First-principles data

| formula | symmetry | functional | remark | result |
|---|---|---|---|---|
| MnTi2Te4 | P-3m1 | r²SCAN+rVV10 | the magnetic order is undecided | net magnetic moment 0.43 μB per atom |
| MnFe | P4/nmm | DFT-r2SCAN | - | formation energy 0.03 eV per atom |
| B3NO6 | P1 | DFT-HSE06 | - | calculated band gap 3.15 eV |
| V4Co2BeB12 | Immm | DFT-r2SCAN | - | volume 7.6 Å³ per atom |